Calculations on Ag on Zn's site next to S on O's site in wurtzite ZnO (space group P63mc) (charge 0, spin 1/2, about C3v symmetry, nucleus: Zn with 4 O at 1.95 to 2.01 Å, 2.95 Å from the atom with the most spin, mean of 3 alike) with PBEsol on HSE06 geometries (remark: the isotropic part lacks core polarization) yield an a_iso(⁶⁷Zn) of -3.17 MHz and a b(⁶⁷Zn) (hyperfine convention A∥ = a + 2b) of 0.50 MHz.
With HSE, we obtain for a defect pair of a Zn-for-Al substitution and a Li-for-Al substitution in Al1 N1 (charge 0, spin 3/2, about Cs symmetry, nucleus: Zn with 4 N at 1.98 to 2.04 Å, part of the defect, 3.78 Å from the atom with the most spin) (remark: the isotropic part lacks core polarization) an a_iso(⁶⁷Zn) of -11.0 MHz and a b(⁶⁷Zn) (hyperfine convention A∥ = a + 2b) of 2.26 MHz.